DFT results

r2SCAN predicts that a pair made of a vacancy on the O sublattice and a vacancy on the O sublattice in wurtzite BeO (P6$_3$mc, #186) (charge 0, atom: Be with 2 O at 1.65 Å, 1.6 Å from the defect) (remark: leaves out electrons in basins with no nucleus) has a net Bader charge on Be in the ground state of 1.26 e and a Bader charge difference Δq of Be (defective minus pristine crystal) of -0.46 e.